First-principles data

SrMg2Ag4 (space group I4/mmm), (100) surface, 3.6 Å film by DFT (PBEsol) => γ_surf 1.05 J m⁻²
Pt₄NiAg(1 0 1) (space group P4/mmm), 10.7 Å thick film by EAM (force field) => γ_surf 2.37 J m⁻²
La₃RhPt₂Sn₃(101̄0) (space group P6̄2m), 6.6 Å thick film by DFT (PBEsol) => γ_surf 1.26 J m⁻²
Ta4W5 (space group P-3m1), (10-10) surface, 11.7 Å film by DFT (PBEsol) => γ_surf 3.61 J m⁻²
LaY₂Sc₂(1 0 1) (space group P4/mbm), 11.5 Å thick film by r2SCAN meta-GGA => γ_surf 1.06 J m⁻²
Na5Cl4Br (space group C2/m), (010) surface, 4.0 Å film by HSE06 hybrid DFT => γ_surf 0.27 J m⁻²
KLiRhF6 (space group P312), (11-20) surface, 7.8 Å film by GAM (remark: doubtful: it includes the strain energy of another functional's geometry) => γ_surf 0.72 J m⁻²
MgLa₃Al₂(112̄0) (space group P3̄m1), 8.0 Å thick film by HSE06 hybrid DFT (remark: doubtful: it includes the strain energy of another functional's geometry) => γ_surf 0.96 J m⁻²
Au₃Ag(112̄0) (space group P6̄m2), 5.7 Å thick film by DFT (PBEsol) => γ_surf 1.17 J m⁻²
In₃PAs₂(101̄0) (space group P3̄m1), 10.2 Å thick film by HSE06 hybrid DFT (remark: doubtful: it includes the strain energy of another functional's geometry) => γ_surf 0.67 J m⁻²
CaZn₂Sb₂(101̄1) (space group P3̄m1), 6.8 Å thick film by r2SCAN meta-GGA => γ_surf 0.35 J m⁻²
Sc5RuAu4 (space group P4/mmm), (110) surface, 9.3 Å film by r²SCAN+SOC (remark: doubtful: it includes the strain energy of another functional's geometry) => γ_surf 1.36 J m⁻²